Within HSE06, Au on Mg's site in Mg3CdTe4 (space group P-43m) (an ordered alloy, with the pure elements as reservoirs) (remark: not checked against measurements) is found to have a formation energy ΔE_f with the Fermi level at the center of the bandgap of 2.39 eV, an equilibrium charge state for a mid-gap Fermi level of -1 e, an E_form at the VBM (q = +1) of 2.70 eV, an E_form at the VBM (q = 0) of 2.94 eV and an E_form at the VBM (q = -1) of 3.76 eV.
The (V_Cd–V_Cd) defect complex in zinc-blende CdTe (space group F-43m, cubic) (charge -2, atom: Te with 3 Cd at 2.77 to 2.80 Å, 2.6 Å from the defect) was studied in r2SCAN, where its ground-state Bader charge of Te equals -0.54 e and its Te Bader charge variation ΔQ with respect to the perfect lattice equals 0.06 e.
Within r2SCAN, an O atom (bonded to 2 In and 1 Ga; 3.85 Å from the defect) at an O vacancy (charge 0; the missing O was bonded to 3 Ga; nearest metals Ga at 1.5 Å, Ga at 1.5 Å, Ga at 2.4 Å, Ga at 3.0 Å and Ga at 3.0 Å) in amorphous InGaO_x (In/Ga = 1/2) (remark: such values missed their lab check; a learned potential made the glass) is found to have a C_Q (e²qQ/h) of ¹⁷O of 3.03 MHz and a quadrupolar asymmetry parameter η_Q of 0.89.
Within r2SCAN+rVV10, the reaction Al-O + H2 → Al-H + H-O of one molecule with one Al-O bond in amorphous Al₃O₃N network (at one 1.76 Å bond picked as typical, with the attacked Al bonded to 2 O and 2 N, and the leaving O to 3 Al at angles of 93° and 137° to the bond) (remark: a learned potential made the glass; other bonds change too; the attacked bond doesn't fully break) is found to have a zero-point energy correction to the transition-state energy relative to the free gas and the empty glass of 0.16 eV and a zero-point energy correction to the reaction energy (relative to the free gas and the empty glass) of 0.26 eV.
Be on Ga's site next to Sn on Ga's site in beta-Ga2O3 (space group C2/m) (charge 0, on the Ga site with 4 O at 1.84 to 1.87 Å and the Ga site with 6 O at 1.94 to 2.08 Å, atom: O with 1 Be at 1.91 Å, 1 Sn at 2.04 Å and 2 Ga at 2.09 to 2.10 Å, 1.9 Å from the defect) was studied in HSE06 ΔSCF on r2SCAN geometries (remark: such values missed their lab check), where its ΔE_B(O 1s) relative to the same site in the perfect lattice equals -0.40 eV and its O 1s core-level shift with respect to the site-averaged pristine bulk value equals -0.30 eV.
the gas-phase dissociation Co(CO)2(NO)(NH3)⁻ (in loosely held pieces) → Co(CO)2(NH3)⁻ + NO was studied in ωB97M-V//ωB97X-D3(BJ) (remark: not checked against measurements; unsure, as CCSD(T) disagrees; the double hybrid and the other functionals disagree; spin-contaminated), where its reaction energy for dissociation at 0 K equals 2.47 eV.
Within RPBE on r2SCAN geometries, Sb_i in amorphous Ta₄N (relaxed from the largest voids, mean over sites) (remark: the same calculation in r2SCAN missed its lab check; a learned potential made the glass; the glass settled further at some sites; other atoms move most in some hops; single hops understate the barrier to diffusion) is found to have a minimum single-hop barrier of 2.14 eV and a solution energy at the saddle point of the lowest-barrier hop, relative to bulk Sb of 2.19 eV.
The (Hᵢ–C_B) defect complex in cubic BN (charge -1, spin 1/2, about Cs symmetry, nucleus: B with 4 N at 1.53 to 1.57 Å, 2.21 Å from the atom with the most spin, mean of 2 alike) was studied in HSE06 (remark: this charge is never the stable one), where its ¹¹B nuclear quadrupole coupling eQV_zz/h equals -0.23 MHz, its electric field gradient asymmetry parameter equals 0.33, its site spin magnetisation (Voronoi-cell integration) equals 0.012 electrons, its s contribution to the site's PAW-sphere spin magnetisation equals 0.001 electrons and its PAW-sphere p spin population of the atom equals 0.001 electrons.
the saddle point for cleavage of the Sn-O bond of the SnF₃-OSn(OH)₃ model cluster of SnO₂ by H2O, in aqueous solution (3 further explicit waters, in pure water, hydrolysis; at this point: Sn-O breaks) was studied in ωB97M-V/SMD//B3LYP-D4, where its WBI(Sn–O_leaving) equals 0.04, its IAO net charge q(Sn) of the central atom equals 2.10 e and its leaving-oxygen IAO charge equals -0.93 e.
Within G0W0@ωB97X-D3(BJ)//ωB97X-D3(BJ), gaseous TeO2Br (name: bromodioxotellurium) (remark: not checked against measurements) is found to have a negative of the energy of occupied level 13 relative to vacuum, counted from the highest, degenerate levels grouped of 14.6 eV, a negative of the energy of occupied level 14 relative to vacuum, counted from the highest, degenerate levels grouped of 14.9 eV, a negative of the energy of occupied level 15 relative to vacuum, counted from the highest, degenerate levels grouped of 19.3 eV, a negative of the energy of occupied level 16 relative to vacuum, counted from the highest, degenerate levels grouped of 19.9 eV, a negative of the energy of occupied level 17 relative to vacuum, counted from the highest, degenerate levels grouped of 25.3 eV and a negative of the energy of occupied level 18 relative to vacuum, counted from the highest, degenerate levels grouped of 28.6 eV.
Within PBEsol, Zn and Hf co-doped wurtzite AlN (16.7% and 16.7% of cation sites, respectively) ((0001) film at 0% biaxial strain, one quasi-random Al32Zn8Hf8N48 cell, uniform polarization reversal through the layered hexagonal structure) (remark: not checked against measurements) is found to have a polarization switching barrier of 284.2 meV per formula unit, a relative energy of the reversed state (initial state = 0, dopants not redistributed) of -8.0 meV per formula unit and a P_s = ΔP/2 along the c axis of 119.6 μC/cm2.
Within ωB97X-D3(BJ), the reactant complex of the gas-phase addition MoO2(acac)2 + BH3 → MoH(O)(BH2O)(acac)2 (singlet; acac: acetylacetonate) is found to have a B–H distance (bond broken in the reaction) of 1.22 Å, a B-H Mayer bond order (bond broken by the reaction) of 0.96, a distance between the Mo and H atoms that become bonded in the reaction of 3.48 Å, a Mo–H Mayer BO (bond made in the reaction) of 0.00, a distance between the B and O atoms that become bonded in the reaction of 1.58 Å and a B–O Mayer BO (bond made in the reaction) of 0.56.
Within binary-encounter-Bethe (BEB) theory on G0W0 levels//ωB97X-D3(BJ), gaseous Fe(CO)3(thf) (name: tricarbonyl(tetrahydrofuran)iron) (remark: not checked against measurements) is found to have a peak electron-impact total ionization cross section (TICS) of 26.2 Å² and an electron energy at which the ionization cross section peaks of 88 eV.
Within PBEsol ΔSCF on r2SCAN+rVV10 geometries, a C atom (in a molecule with no bond to the surface; bonded to 3 H and N; one of 6 alike) of intact adsorbed HfCp(NMe2)3 on β-Si₃N₄(0001) surface with 6.0 NH₂ and 6.0 NH groups per nm² (coverage 0.67 per nm²) (remark: not checked against measurements) is found to have a XPS C 1s chemical shift referenced to C bonded to 3 H and one N in gaseous tris(dimethylamido)cyclopentadienylhafnium of -0.59 eV.
The (Sc_Hf–N_O) defect complex in monoclinic HfO₂ (space group P2₁/c, monoclinic) (in its lowest form at each charge) was studied in HSE06 (remark: the spin is unsure; not checked against measurements), where its (2+/1+) level relative to the valence band maximum equals 1.66 eV, its pressure coefficient of the (+2/+1) transition level relative to the valence band maximum equals -1 meV/GPa and its rate of change with pressure of E_C − E_T for the (+2/+1) level equals 2 meV/GPa.
A Zn atom (bonded to 4 O; 3.61 Å from the defect) at interstitial H (charge -1; as H on metal; nearest metals Zn at 1.8 Å, In at 1.9 Å, Zn at 2.3 Å, Zn at 2.9 Å and In at 3.5 Å) in amorphous InZnO_x (In/Zn = 2/1) was studied in HSE06 on r2SCAN geometries (remark: such values missed their lab check; a learned potential made the glass; usually not the lowest form at this charge; the sign means little, as η is near 1), where its electric quadrupole interaction constant C_Q(⁶⁷Zn) equals -21.2 MHz.